DFT results

Mg-Si co-doped wurtzite AlN with 16.7% Mg and 16.7% Si on the cation sites, (0001) film, +3% biaxial strain, Al₃₂Mg₈Si₈N₄₈ SQS cell, homogeneous polarization switching via the h-BN-like structure / r²SCAN+rVV10 / volume per cation site at the transition state: 19.02 Å3 / c/a (TS): 1.328 / calculated energy band gap (at the transition state): 3.49 eV
bare β-Si3N4(10-10), Hf atom (bonded to 4 Cl, and to 2 N of the surface) of intact adsorbed HfCl4, coverage 0.76 per nm² / r²SCAN on r²SCAN+rVV10 geometries (remark: partly dissociated, with a bond stretched by over 18%; at best metastable, as a reacted form is lower; less sure, as electrons probably drifted into a level that the hole pulls down) / QTAIM charge of Hf in the presence of the core hole, including the hole's charge: 2.33 e / adsorbate Bader electron gain in the core-hole state (overstates charge transfer): 0.46
diamond cubic silicon, silicon self-interstitial complexed with bismuth on a lattice site, spin-polarized, total moment 1 μB at charge state +2 and 0 μB at charge state +1, not the lowest-energy structure but a metastable one at charge state +1 / HSE06 + one-dimensional multiphonon theory (remark: one charge is never the lowest (negative U); it has rearranged away from the named sites; the pair isn't bound at some charges; from an extrapolated curve; such values missed their lab check badly, and real capture can be far faster) / direct multiphonon hole capture cross-section at 300 K, charge state +1: 7e-17 cm² / direct multiphonon hole capture cross-section at 150 K, charge state +1: 1.9e-17 cm² / direct multiphonon hole capture cross-section at 450 K, charge state +1: 1.1e-16 cm² / direct multiphonon rate coefficient for hole capture at T = 300 K into the defect with initial charge q = +1: 1.1e-09 cm³/s / activation energy of the hole capture cross section near 300 K for charge state +1: 0.04 eV
clean m-ZrO₂(1̄11), Cl atom (in Cl3Ti; bonded to Ti, and to 2 Zr of the surface) of the adsorbed product of the step TiCl3* → TiCl2* + Cl* (earlier: TiCl4 dissociates at its bond to Cl), adsorbed at a surface density of 0.75 × 10¹⁴ per cm² / r²SCAN+rVV10 (remark: the product may have lower forms) / bond length d(Cl-Ti): 2.97 Å / minimum adsorbate–substrate bond length d(Cl–Zr): 2.71 Å / longest Cl–Zr bond length to the surface: 3.01 Å / vertical offset Δz from the highest non-H atom of the pre-adsorption surface: 0.9 Å
titanium substituted for aluminum at the coincidence interface of IrAl(110) and oxygen-terminated alpha-quartz SiO₂(0001), area per solute 1.27 nm², supercell with 10:6 surface cells, rotation angle 0°, in-plane strains in SiO₂ of 1.4% and -0.6% / DFT (r2SCAN) (remark: not checked against measurements; an idealized interface, with no sites tried inside the SiO2; the partner has distorted; the host has moments that may be an artifact; the conductor would break within itself first; the fracture surfaces are metastable; the bare oxygen-rich face may have a lower form) / free surface segregation energy, bulk IrAl substitutional site → IrAl fracture surface (negative when surface-bound): -0.60 eV
non-crystalline Ga₂O₃, O atom (bonded to 3 Ga; 3.63 Å from the defect) at an O vacancy with one H 2.5 Å away (charge -1; as H on metal; the missing O was bonded to 3 Ga; the metals nearest to the vacant site are Ga at 1.1 Å, Ga at 1.6 Å, Ga at 2.5 Å, Ga at 3.1 Å and Ga at 3.4 Å) / DFT (r2SCAN) (remark: such values missed their lab check; a learned potential made the glass; metals trap two of the electrons) / ¹⁷O quadrupole coupling constant (C_Q): 4.25 MHz / electric field gradient asymmetry parameter: 0.52
P-3m1 hexagonal La₂O₃ (011̄1) film, free-standing, 6 cation layers, 1 units of 2 N in place of 3 O on every face per 55 Å² cell, 2×1, Miller indices referred to a 3.9 × 3.9 × 6.1 Å cell / one-shot HSE06 on r²SCAN+rVV10 orbitals and geometries (remark: not checked against measurements; the k-mesh can miss a band edge) / mean electron affinity χ of the two faces, referenced to the bulk conduction band minimum: -0.31 eV
amorphous hydrogenated silicon carbide (a-SiC:H) containing 42 at.% hydrogen (Si₄₀C₄₄H₆₀ model), reaction Si-Si + H2S → Si-SH + H-Si of one molecule with one Si-Si bond, at one 2.21 Å bond picked for a low transition state, with the attacked Si bonded to 1 H, 2 C and 1 Si, and the leaving Si to 3 C and 1 Si at angles of 88°, 100° and 115° to the bond / r²SCAN+rVV10 (remark: the glass is a bond-switching model) / ΔE_ZPE (free gas + empty glass → pre-reactive complex): 0.09 eV
the gas-phase ligand exchange RuHF4 + SiH4 → RuH2F3 + SiH3F / r²SCAN-D4//ωB97X-D3(BJ) (remark: not checked against measurements; a species has a lower, rearranged form; a species is a high-lying doublet, not what would really form) / 298 K reaction enthalpy: 11.6 kJ/mol
non-crystalline In–Ga–Zn oxide with [In]:[Ga]:[Zn] = 1:1:2, O atom (bonded to 1 In, 1 Ga and 1 Zn at 1.83 to 2.11 Å), defect-free, melt-quenched sample 8 / DFT (r2SCAN) (remark: such values missed their lab check; a learned potential made the glass) / ¹⁷O quadrupole coupling constant (C_Q): -4.68 MHz / electric field gradient asymmetry parameter: 0.85
in-plane Si diffusion at the Al(111)/TiN(111) coincidence interface (Ti-terminated TiN), 13:12 supercell match, relative rotation 16.1°, with the strain (-1.7% and -1.7%) applied to TiN / DFT (r2SCAN) (remark: this method missed its lab check; an idealized interface) / excess energy of Si on a substitutional site over the most favorable Si configuration there: 0.00 eV / energy of substitutional Si paired with an Al-site vacancy, relative to the lowest-energy Si state there: 0.57 eV / relative energy of the Si interstitial or interstitialcy, referenced to the most stable Si state there: 1.37 eV
interface model of monoclinic HfO₂(001) on a-SiO₂, Hf atom (bonded to 6 O at 2.05 to 2.39 Å; 2.0 Å from the defect's centre; 6.3 Å into the monoclinic HfO2 from the other interface) at an O vacancy (charge 0; 5.9 Å into the monoclinic HfO2 from the interface) in a stack / PBEsol ΔSCF on HSE06 geometries (remark: atoms' shifts narrowly missed their lab check; one small model of the interface; the frozen core made Hf's shifts 21% too large in test molecules) / E_B(Hf 4f) − mean E_B(Hf 4f, interior of defect-free monoclinic HfO₂): -0.37 eV / Hf 4f initial-state BE shift relative to the average for atoms inside pristine monoclinic HfO₂: 0.01 eV / final-state component of the Hf 4f CLS vs. the mean line in the interior of pristine m-HfO₂: -0.38 eV